{"compound": "Hf2Zn3Al", "space_group": "Pmm2", "method": "r2SCAN", "formation energy per atom [eV/atom]": -0.36}
{"compound": "Na₄Np₃PuTe₈", "space_group": "R3̄m", "method": "r²SCAN+rVV10", "saturation magnetization [T]": 0.38}
{"compound": "C₂₂H₂₂CuN₈O₄", "space_group": "P1̄", "method": "r²SCAN+rVV10", "magnetic transition temperature (MFA) [K]": 0.23, "asymptotic Curie temperature [K]": 0.23}
{"compound": "Pd₂CuP", "space_group": "Pnma", "method": "r2SCAN", "ωp [eV]": 3.62, "rms Fermi velocity ⟨v_F²⟩^(1/2) [×10⁵ m/s]": 4.44, "λ × ρ0 [×10⁻¹⁶ Ω m²]": 18.0, "lowest plasma frequency ωp [eV]": 3.02, "max. plasma freq. [eV]": 3.90, "ρλ along the most favorable axis [×10⁻¹⁶ Ω m²]": 16.0}
{"compound": "Li₃AlGeO₅", "space_group": "Pna2₁", "method": "r2SCAN", "computed bandgap energy [eV]": 4.90}
{"compound": "Ba₂IrO₆", "space_group": "Fm3̄m", "method": "r2SCAN", "saturation magnetization [T]": 0.069, "spin polarization of the density of states at the Fermi level [%]": 62}
{"compound": "Mn₃Ti₅O₁₆", "space_group": "Cm", "method": "r²SCAN+U", "hole effective mass along [010] [mₑ]": 5.9, "hole mass along an axis tilted 18° from [101] [mₑ]": 30}
{"compound": "Zr₃NiIrAuZn₃", "space_group": "P6̄", "method": "r2SCAN", "formation energy per atom [eV/atom]": -0.59}
{"compound": "LiIBr₅", "space_group": "P1̄", "method": "r²SCAN+rVV10", "n(I 5p) per atom summed over filled states": 4.3, "I 5p-band center vs. VBM (occupied states) [eV]": -3.59, "n(Br 4p) per atom summed over filled states": 5.3, "Br 4p-band center vs. VBM (occupied states) [eV]": -1.77}
{"compound": "Na₂Am(CO₃)(PO₄)", "space_group": "P2₁/m", "method": "r2SCAN", "dNN(C–O) [angstrom]": 1.25, "dNN(P–O) [angstrom]": 1.53, "dNN(Na–O) [angstrom]": 2.29, "dNN(Am–O) [angstrom]": 2.38}
{"compound": "Ca3Cr2Si3O12", "space_group": "Ia-3d", "expt.": "density 3.82 g/cm³ (uvarovite (garnet))", "method": "r²SCAN+U", "energy above the convex hull [meV per atom]": 0.0, "mass density [g/cc]": 3.84}
{"compound": "Ra₃Y₂MoO₉", "space_group": "P3̄m1", "method": "r²SCAN shifted to the HSE06 gap", "n(0)": 2.12, "high-frequency dielectric constant": 4.48, "index of refraction at 589 nm": 2.19, "Δn(λ → ∞)": 0.000, "birefringence at a wavelength of 589 nm": 0.001, "Abbe value": 19}